First-principles data

| Crystal | Space group | Theory | Density [g/cm³] |
|---|---|---|---|
| Li$_5$CoCl$_8$ | Immm, orthorhombic | PBE+U | 2.27 |